First-principles data

hydroxylated (1̄11) surface of monoclinic ZrO₂ with 4.5 bridging OH groups per nm², Cl atom (in ClF; bonded to F, and to 2 O of the surface) of reacted ClF3 (split into ClF (on O) and 2 × F (on Zr)), adsorption density 0.75 nm⁻² by PBEsol ΔSCF on r²SCAN+rVV10 geometries (remark: its lab check passed, but had no case like this; other products may be lower; less sure, as electrons probably drifted into a level that the hole pulls down) -> core-level Cl 2p3/2 binding energy (from the vacuum level of the adsorbate-free surface, calibrated to one measured line) 207.77 eV
low-density a-InGaZnO₄ model with ρ = 5.24 g·cm⁻³, In atom (bonded to 5 O at 2.02 to 2.38 Å), undefected host, quenched structure no. 3 by r2SCAN meta-GGA (remark: such values missed their lab check, which had only other elements; a learned potential made the glass) -> quadrupole coupling C_Q of ¹¹⁵In -371 MHz, field-gradient asymmetry η 0.58
α-cristobalite SiO₂(101) slab with single (Q3) silanols at a coverage of 4.9 nm⁻², C atom (in C8H19N2OW; bonded to N and 3 C; one of 2 alike) of the adsorbed product of the step O-W(NtBu)2(NMe2)* + H2O → O-W(NtBu)2(OH)* + HNMe2 (earlier: W(NtBu)2(NMe2)2 binds at O-H and loses NMe2 as HNMe2), adsorption density 0.61 nm⁻² by HSE06 ΔSCF on r²SCAN+rVV10 geometries (remark: its lab check passed, but had no case like this; the product may have lower forms) -> core-level C 1s binding energy (from the vacuum level of the adsorbate-free surface, calibrated to one measured line) 291.25 eV
gaseous NiCl2(py), name: dichloro(pyridine)nickel by ωB97M-V//ωB97X-D3(BJ) (remark: not checked against measurements; a ground state's spin is unsure; spin-contaminated) -> adiabatic ionization energy 9.51 eV
CHC adsorbed on Ir(111) with an I precoverage of 3.9 nm⁻², supercell area of 1.03 nm² by RPBE//rev-vdW-DF2 (remark: the same calculation in rev-vdW-DF2 missed its lab check on clean surfaces) -> formation energy (against CH4(g) and H2(g)) 3.89 eV, change in adsorption energy from the clean surface (positive if weaker) 0.68 eV
polar orthorhombic (Pca21) HfO2 with uncompensated vacancies on 3.12% of the O sites, (111) film at -2% biaxial strain, Hf32O62 cell, lowest unconstrained path found for polarization reversal in 32 formula units by r²SCAN+rVV10 -> volume per cation site (at the transition state) 32.38 Å³, calculated band gap (at the transition state) 1.72 eV
Cu₂O(100) model of the Cu native oxide, with 5.6 bridging OH sites per nm², reaction [C2H3O2]* + Ru(tmm)(CO)3 → [C2H3O2]Ru(tmm)(CO)2* + CO (Ru(tmm)(CO)3 = tricarbonyl(trimethylenemethane)ruthenium) at a full inhibitor layer of acetic acid (bound by AcOH + OH* → C2H3O2* + H2O; 5.6 per nm²), surface cell area 1.43 nm² by optB88-vdW//r²SCAN+rVV10 (remark: not checked against measurements; an unconfirmed saddle) -> transition-state energy (relative to the separated reactants) 1.26 eV, activation barrier (from the adsorbed state) 1.83 eV
aqueous cleavage of the Si-C bond of Si(OH)3-CH2SiH3 (a cluster model of SiC or SiCO) by two HF, 3 further explicit waters, etchant at 1 mol/L, its parts already together, an alternative to the lowest path found, dissociative path by ωB97M-V/C-PCM//B3LYP-D4 (remark: this method missed its lab check; rough, as a constrained structure stands in for a saddle) -> Gibbs energy barrier at 25 °C (largest rise from the reactants or any minimum reached first) 175.1 kJ/mol
gas-phase DEA channel SiH(NH₂)₃ + e⁻ → SiH(NH₂)₂⁻ + NH₂ by CCSD(T)//ωB97X-D3(BJ) (remark: not checked against measurements) -> thermochemical threshold energy at 0 K 3.92 eV
amorphous In-Ga-Zn oxide (In:Ga:Zn = 1:1:2), In atom (neighbours O at 2.05, 2.19, 2.23, 2.24 and 2.37 Å; H at 1.78 Å; nearest metal Zn at 3.14 Å; 1.78 Å from the defect) at interstitial H (charge -1; as H on metal; nearest metals In at 1.8 Å, In at 2.0 Å, In at 2.9 Å, Zn at 3.0 Å and Zn at 3.0 Å) by r2SCAN meta-GGA (remark: not checked against measurements; a learned potential made the glass; usually not the lowest form at this charge; includes a lasting rearrangement of the glass; without the cell's charged background, about 0.2 eV higher per unit of positive charge; with the core hole its sign may differ) -> initial-state In 1s binding-energy shift (relative to its element's mean in the defect-free film) -0.66 eV, initial-state In 1s binding-energy shift (relative to the same atom without the defect) -0.32 eV
gas-phase reaction AlEt3 + H2S → AlEt2(SH) + C2H6 by ωB97M-V//PBE0-D3(BJ) (remark: not checked against measurements) -> reaction enthalpy at 298 K -130.9 kJ/mol, Gibbs energy of reaction at 298 K and 1 bar -130 kJ/mol, Gibbs energy of reaction at 500 K and 1 bar -130 kJ/mol, Gibbs energy of reaction at 700 K and 1 bar -131 kJ/mol
cubic GaAs, nitrogen-vacancy pair (N_As–Va_As), ground-state configuration in each charge state by r2SCAN meta-GGA -> relaxation volume (charge +3, Fermi level at the valence band top) -3.7 Å³, relaxation volume (charge +3, Fermi level at the conduction band bottom) 49.5 Å³, slope of the formation energy with tensile biaxial strain in the (001) plane (charge +3, Fermi level at the valence band top, minimum over orientations) -30 meV/%, slope of the formation energy with tensile biaxial strain in the (001) plane (charge +3, Fermi level at the valence band top, maximum over orientations) 43 meV/%, slope of the formation energy with tensile strain under uniaxial stress along [110] (charge +3, Fermi level at the valence band top, minimum over orientations) -41 meV/%, slope of the formation energy with tensile strain under uniaxial stress along [110] (charge +3, Fermi level at the valence band top, maximum over orientations) 26 meV/%
In-Ga-Zn oxide (amorphous, 1:4:1 metal atomic ratio), O atom (bonded to 3 Ga; to 1 In and 2 Ga without the defect; 1.75 Å from the defect) at an O vacancy (charge +2; the missing O was bonded to 1 In and 2 Ga; nearest metals Ga at 1.7 Å, Ga at 2.1 Å, In at 2.8 Å, Zn at 3.0 Å and Ga at 3.4 Å) by LAK on r²SCAN geometries (remark: such values missed their lab check; a learned potential made the glass) -> quadrupole coupling C_Q of ¹⁷O 4.67 MHz
uncovered (110) face of molybdenum, C atom (bonded to 2 H, O and C) of intact adsorbed EtOH, adsorption density 0.89 nm⁻² by r²SCAN+rVV10 -> bond length C-H 1.09 Å, bond length C-O 1.47 Å, bond length C-C 1.50 Å, height above the adsorbate-free surface's top heavy atom 3.1 Å
2H-AlN, boron substitutional on nitrogen, best-case growth conditions for incorporation, μ_B = -0.09 eV and μ_N = -3.26 eV with the elemental standard states as zero by r²SCAN with HSE06 band edges (remark: not checked against measurements) -> formation energy with Fermi level at valence band top (charge +1) 2.16 eV, formation energy with Fermi level at valence band top (charge 0) 4.27 eV, formation energy with Fermi level at valence band top (charge -1) 7.26 eV, formation energy with Fermi level at valence band top (charge -2) 11.07 eV, formation energy with Fermi level in mid gap 4.27 eV
α-Al2O3 in R-3c, N on O's site, charge +2, spin 1/2, about C1 symmetry, nucleus: N with 1 O at 1.44 Å and 3 Al at 1.96 to 2.11 Å, part of the defect and with the most spin by HSE06 hybrid DFT -> net p spin on the atom (in its PAW sphere) 0.511 electrons
In-Ga-Zn oxide (amorphous, 1:3:6 metal atomic ratio), In atom (bonded to 5 O and 1 H; to 6 O without the defect; 2.05 Å from the defect) at an O vacancy holding one H (charge +1; as H on metal; the missing O was bonded to 2 In, 1 Ga and 1 Zn; nearest metals In at 1.8 Å, Zn at 2.2 Å, Ga at 2.2 Å, In at 2.5 Å and Zn at 3.4 Å) by r2SCAN meta-GGA (remark: such values missed their lab check, which had only other elements; a learned potential made the glass; includes a lasting rearrangement of the glass) -> quadrupole coupling C_Q of ¹¹⁵In -198 MHz, field-gradient asymmetry η 0.53
clean (0001) facet of Ru, reaction Ru(EtCp)2 → C14H17Ru* + H* (by C-H scission; Ru(EtCp)2 = bis(ethylcyclopentadienyl)ruthenium) at a full inhibitor layer of pyridine (bound by pyridine → pyridine*; 2.5 per nm²), less one molecule per cell,, lateral cell area 1.57 nm², under 10 Pa of gas by transition-state theory on rev-vdW-DF2//r²SCAN+rVV10 (remark: not checked against measurements; assumes that the H is carried off; with estimated vibrations) -> log10 of the net rate per site in s⁻¹, ignoring competing reactions (150 °C) -1.4, log10 of the net rate per site in s⁻¹, ignoring competing reactions (250 °C) -1.5, log10 of the net rate per site in s⁻¹, ignoring competing reactions (350 °C) -1.4
Heusler MgNi₂In, r2SCAN-optimized geometry by r²SCAN + SOC -> product ρλ of resistivity and mean free path (constant mean free path) 7.65 ×10⁻¹⁶ Ω m²
wurtzite Al₀.₇₅Sc₀.₂₅N with Zn on 18.8% of the cation sites and compensating vacancies on 6.25% of the N sites, zero pressure, one Al₂₇Sc₁₂Zn₉N₄₅ SQS by r²SCAN+rVV10 -> mean Bader charge of Al 2.49 e, mean Bader charge of Zn 1.02 e, mean Bader charge of Sc 1.88 e, mean Bader charge of N -2.20 e
bare (0001) β-Si₃N₄, O atom (in CH3O; bonded to C, and to Si of the surface) of reacted MeOH (split into CH3O (on Si) and H (on N)), adsorption density 0.67 nm⁻² by HSE06 ΔSCF on r²SCAN+rVV10 geometries (remark: not checked against measurements; the surface is metastable, as it has a lower form; other products may be lower) -> core-level O 1s binding-energy shift (relative to O bonded to H and C in gaseous MeOH) -1.85 eV
HfF₄(100), reaction Hf(CH3)2* + F* + Al(CH3)3(g) → Hf(CH3)3* + AlF(CH3)2(g) at a top Hf atom (originally bonded to 6 F), 1.52 nm² supercell by r²SCAN+rVV10 (remark: not checked against measurements) -> reaction energy of the ligand's uptake 0.96 eV
H-terminated Si(110) except at the reaction site, reaction Si3H8(g) → SiH(SiH3)2* + H* (dissociative adsorption) at two bonded surface atoms (bare Si and bare Si), 1.25 nm² supercell by transition-state theory on rev-vdW-DF2//r²SCAN+rVV10 (remark: r2SCAN+rVV10 missed its lab check on barriers) -> log10 of the rate of crossing the barrier in s⁻¹ (from the gas at 1 Torr, per free site, 400 °C) 1.6, log10 of the rate of crossing the barrier in s⁻¹ (from the gas at 1 Torr, per free site, 600 °C) 1.4, log10 of the rate of crossing the barrier in s⁻¹ (from the gas at 1 Torr, per free site, 800 °C) 1.3, log10 of the rate of crossing the barrier in s⁻¹ (from the gas at 1 Torr, per free site, 1000 °C) 1.3, log10 of the rate constant of crossing the barrier in s⁻¹ (from the adsorbed state, 400 °C) 9.8, log10 of the rate constant of crossing the barrier in s⁻¹ (from the adsorbed state, 600 °C) 10.4
oxygen vacancy near the interface of silicon (001) with HfO₂, 0.3 Å into the amorphous HfO2 from interface 1, the upper (001) face of Si against HfO2, total charge 0, reaction: among the atoms of the O vacancy + H2, a step that breaks Si-H, Si-H and O-Hf and forms Si-H and Si-H by r²SCAN+rVV10 (remark: one path at one site in one model; a more direct path may be much lower; not checked against measurements) -> energy of the transition state relative to the neutral site alone and H2 in the gas 0.95 eV